DFT results

Crystal & Case & Method & Remark & Result \\
\hline
Si$_{52}$N$_{56}$H$_{16}$ model of Si-rich a-SiN:H with 13% hydrogen content & reaction Si-N + HF → Si-F + H-N of one molecule with one Si-N bond, at one 1.75 Å bond picked for a low transition state, with the attacked Si bonded to 3 N and 1 Si, and the leaving N to 3 Si at angles of 113° and 116° to the bond, with the molecule beside it, before it reacts & r²SCAN+rVV10 & the glass is a bond-switching model & Si(attacked)–N(leaving) distance 1.75 Å; internuclear distance r between the attacked silicon and the fluorine of the attacking molecule 3.18 Å; distance d(F–H) between the molecule's F and the H being transferred 0.99 Å; distance between the leaving N and the transferred H 3.66 Å \\
SiBCN (amorphous, 8 at% H, model formula Si$_{28}$B$_{24}$N$_{54}$C$_8$H$_{10}$) & reaction Si-N + H2 → Si-H + H-N of one molecule with one Si-N bond, at one 1.77 Å bond picked as typical, with the attacked Si bonded to 4 N, and the leaving N to 1 B and 2 Si at angles of 110° and 130° to the bond, in the product & r²SCAN+rVV10 & the glass is a bond-switching model; other bonds change too; the attacked bond doesn't fully break & Si(attacked)–N(leaving) distance 2.04 Å; r(Si_attacked–H_mol) for the molecule's attacking atom 1.60 Å; interatomic distance between the reacting molecule's attacking H and the migrating H 3.05 Å; distance between the leaving N and the transferred H 1.03 Å \\
SiOCN (amorphous, 11 at% H, model formula Si$_{40}$O$_{40}$N$_{18}$C$_{10}$H$_{14}$) & reaction Si-N + HCl → Si-Cl + H-N of one molecule with one Si-N bond, at one 1.72 Å bond picked as typical, with the attacked Si bonded to 2 O and 2 N, and the leaving N to 3 Si at angles of 122° and 127° to the bond, in the product & r²SCAN+rVV10 & the glass is a bond-switching model; the attacked bond doesn't fully break & Si(attacked)–N(leaving) distance 1.88 Å; internuclear distance r between the attacked silicon and the chlorine of the attacking molecule 2.47 Å; distance d(Cl–H) between the molecule's Cl and the H being transferred 2.18 Å; distance between the leaving N and the transferred H 1.04 Å \\
amorphous Hf2Si2O5N2 & reaction Si-N + NH3 → Si-NH2 + H-N of one molecule with one Si-N bond, at one 1.69 Å bond picked as typical, with the attacked Si bonded to 2 O and 2 N, and the leaving N to 3 Si at angles of 120° and 151° to the bond, in the product & r²SCAN+rVV10 & a learned potential made the glass; other bonds change too; the attacked bond doesn't fully break & Si(attacked)–N(leaving) distance 1.82 Å; internuclear distance r between the attacked silicon and the nitrogen of the attacking molecule 1.82 Å; distance d(N–H) between the molecule's N and the H being transferred 2.72 Å; distance between the leaving N and the transferred H 1.02 Å \\
hydrogenated amorphous silicon nitride (SiN:H) with 20% H (modelled as Si44N62H26) & reaction Si-N + H2O → Si-OH + H-N of one molecule with one Si-N bond, at one 1.76 Å bond picked as typical, with the attacked Si bonded to 4 N, and the leaving N to 3 Si at angles of 120° and 122° to the bond, in the product & r²SCAN+rVV10 & the glass is a bond-switching model; other bonds change too; the attacked bond doesn't fully break & Si(attacked)–N(leaving) distance 1.95 Å; internuclear distance r between the attacked silicon and the oxygen of the attacking molecule 1.85 Å; distance d(O–H) between the molecule's O and the H being transferred 2.00 Å; distance between the leaving N and the transferred H 1.03 Å \\
hydrogenated amorphous silicon carbonitride (SiCN:H) with 39% H (modelled as Si36N22C28H54) & reaction Si-N + CH3OH → Si-OCH3 + H-N of one molecule with one Si-N bond, at one 1.77 Å bond picked as typical, with the attacked Si bonded to 1 N and 3 C, and the leaving N to 3 Si at angles of 113° and 119° to the bond, in the product & r²SCAN+rVV10 & the glass is a bond-switching model & Si(attacked)–N(leaving) distance 3.38 Å; internuclear distance r between the attacked silicon and the oxygen of the attacking molecule 1.67 Å; distance d(O–H) between the molecule's O and the H being transferred 1.62 Å; distance between the leaving N and the transferred H 1.03 Å \\
amorphous phase of Si$_2$N$_2$O & reaction Si-N + NH3 → Si-NH2 + H-N of one molecule with one Si-N bond, reaction product for a single bond of length 1.79 Å selected for low TS energy, target Si bound to 4 N, departing N bound to 3 Si at 93° and 156° from the bond & r²SCAN+rVV10 & a learned potential made the glass & Si(attacked)–N(leaving) distance 2.75 Å; internuclear distance r between the attacked silicon and the nitrogen of the attacking molecule 1.70 Å; distance d(N–H) between the molecule's N and the H being transferred 3.42 Å; distance between the leaving N and the transferred H 1.02 Å \\
non-crystalline SiCN hydrogenated to 21 at.% H (cell formula Si$_{46}$N$_{32}$C$_{26}$H$_{28}$) & reaction Si-N + HF → Si-F + H-N of one molecule with one Si-N bond, at one 1.79 Å bond picked as typical, with the attacked Si bonded to 3 N and 1 C, and the leaving N to 3 Si at angles of 116° and 120° to the bond, in the product & r²SCAN+rVV10 & the glass is a bond-switching model; the attacked bond doesn't fully break & Si(attacked)–N(leaving) distance 2.04 Å; internuclear distance r between the attacked silicon and the fluorine of the attacking molecule 1.70 Å; distance d(F–H) between the molecule's F and the H being transferred 3.29 Å; distance between the leaving N and the transferred H 1.06 Å \\
amorphous phase of Si$_3$N$_4$ & reaction Si-N + H2 → Si-H + H-N of one molecule with one Si-N bond, product, from one representative scissile bond (1.74 Å) with the attacked Si centre bound to 4 N and the leaving-group N bound to 3 Si at 93° and 145° to the scissile bond & r²SCAN+rVV10 & a learned potential made the glass; the attacked bond doesn't fully break & Si(attacked)–N(leaving) distance 1.87 Å; r(Si_attacked–H_mol) for the molecule's attacking atom 1.52 Å; interatomic distance between the reacting molecule's attacking H and the migrating H 2.59 Å; distance between the leaving N and the transferred H 1.04 Å \\
amorphous phase of Si$_4$O$_5$N$_2$ & reaction Si-N + HF → Si-F + H-N of one molecule with one Si-N bond, at one 1.73 Å bond picked as typical, with the attacked Si bonded to 2 O and 2 N, and the leaving N to 3 Si at angles of 131° and 131° to the bond, in the product & r²SCAN+rVV10 & a learned potential made the glass; the attacked bond doesn't fully break & Si(attacked)–N(leaving) distance 1.91 Å; internuclear distance r between the attacked silicon and the fluorine of the attacking molecule 1.71 Å; distance d(F–H) between the molecule's F and the H being transferred 3.33 Å; distance between the leaving N and the transferred H 1.02 Å \\